formula; space group; method; avg. 1NN shell distance (Na site) [Å]
Na3CsS2; C2/m, #12; DFT-PBEsol; 3.001